Q: What does PBEsol give for Va_Ni× (next to 4 Mn and 8 Ni) in MnCoNi₆ (P4/mmm, #123) (periodic cell with 32 atoms)?
A: The mean outward relaxation of the nearest neighbours around the defect is -0.025 Å and the maximum change in position of a host atom is 0.105 Å.

Q: What does PET-OMat-S (machine-learned potential) give for Nb2W2S5Te3 (Pm) (remark: doubtful: it includes the strain energy of another functional's geometry)?
A: The formation enthalpy is -0.65 eV/atom.

Q: What does rSCAN give for AgBi₂S₃Br (P2₁/m, #11)?
A: The CBM effective mass is 0.30 m_e.

Task: estimate the PBE result for a neutral O interstitial in HfWO5 (Pmma) (28-atom cell) (remark: doubtful).
Answer: total magnetic moment per cell 0.167 Bohr magnetons and maximum local spin moment 0.072 Bohr magnetons

Q: What does PBE give for the (110) facet of elpasolite Cs₂KScCl₆ (Fm3̄m, #225) (film thickness 11.7 Å)?
A: The mean nearest-neighbour distance is 2.785 Å, the film thickness (nucleus to nucleus) is 11.10 Å and the min. internuclear distance is 2.422 Å.

Q: What does AM05 give for the (100) facet of NiPdSi₂ (Pmn2₁, #31) (film thickness 5.1 Å)?
A: The density of electronic states g(E) within roughly 0.2 eV on either side of the Fermi level is 0.378 states/eV per atom.

Q: What does PBEsol give for the (0001) facet of Zr₃C₂ (R3̄c, #167) (film thickness 5.4 Å)?
A: The calculated E_gap is 0.00 eV.

Q: What does PBE give for Nb_Ti in ZrTiO₄ (I4̄m2, #119) (site fraction 1/5)?
A: The a is 3.938 Å, the lattice parameter c is 10.25 Å, the average distance from the dopant site to its 6 nearest neighbors is 2.005 Å and the relative change in mean atomic volume is 1.381 %.